Calculated properties

dimer-reconstructed Si(100)-(2×1) surface with each dimer atom capped by one H, etch step (*Si)2SiCl2 + Cl(g) → (*Si)SiCl3 + *Si• (Cl• breaking the Si-Si back bond; once the site has reacted with 1 HCl), surface area of 1.18 nm² per cell
functional: HSE06-D3(BJ)//r2SCAN+rVV10
remark: not checked against measurements; the path was followed in a higher electronic state; without the halogen atom's spin-orbit coupling
reaction energy (from the separated reactants to the product): -1.87 eV

wurtzite GaN co-doped with Mg (4.17% of cation sites) and Ti (4.17% of cation sites), zero pressure, one Ga44Mg2Ti2N48 SQS
functional: PBEsol
remark: not checked against measurements
electromechanical coupling kt²: 1.8 %